K3GdI6 [C2] by r2SCAN+rVV10 (remark: the magnetic order is undecided) => largest atomic moment 7.01 μB, magnetisation 0.18 T, lead of parallel spins over the best other order 0.0 meV per magnetic atom
CaLa2SnO6 [R-3] by r2SCANh => volume 14.4 Å³/atom